Calculated properties

crystal; symmetry; case; method; remark; distance from Fe to its nearest atom (at the core, charge -2) [Å]; Löwdin charge of Fe (at the core, charge -2) [e]; Hirshfeld moment of Fe (at the core, charge -2) [μB]; distance of its best site from the core's centre (charge -2) [Å]; excess Voronoi volume of its best site in the clean core (charge -2) [%]
cubic boron arsenide; F-43m; Fe_B at the As core of the 90° Shockley partial dislocation, Burgers vector 1/6⟨112⟩, line along ⟨110⟩, glide plane (111), core structure: glide set, with the double-period reconstruction, one defect per 13.5 Å of line; DFT (r2SCAN); an electronic state is unsure; 2.25; 0.76; 2.59; 0.4; 1.9